According to MS-B86bl, a (11-20) film of MgYAu4Zn2 (about 9 Å thick) has a work function φ of 4.1 eV.
At the HSE06 hybrid DFT level, the neutral point defect Al_Cu (next to 2 Al and 10 Cu) in cubic AlCu7 (Fm-3m) (supercell of 32 atoms) shows a DOS within ~0.4 eV of EF of 0.218 states/eV per atom.
At the r2SCAN meta-GGA level, monoclinic Ag4La5 (C2/m) shows a DOS within ~0.2 eV of EF of 1.163 states/eV per atom.
According to DFT (PBEsol), the (101) surface of tetragonal V4SiSb2 (I4/mcm) (4.2-Å-thick slab) has a work function φ of 4.5 eV.
At the r2SCAN meta-GGA level, the (10-10) surface of hexagonal Co3Ti2Ge (P63/mmc) (8.3-Å-thick slab) shows an avg. NN distance rNN of 2.403 Å, a film thickness measured between the outermost atomic centers of 7.187 Å and a minimum atomic pair distance r_min of 2.208 Å.
According to PET-MAD-S 1.6+D3(BJ) (machine-learned potential), rhombohedral HgCd3S2Se2 (R3m) has a bulk modulus K of 54 GPa.
According to SevenNet-l3i5 (machine-learned potential), the neutral point defect V_In (site 5 of 5) in trigonal GaIn5As3Sb3 (P3m1) (36-atom supercell, elemental reference states) has a formation enthalpy of 1.8 eV.
According to AM05, the (10-10) surface of hexagonal In6Ag3Sr2 (P-62m) (21.9-Å-thick slab) has a work function φ of 2.9 eV.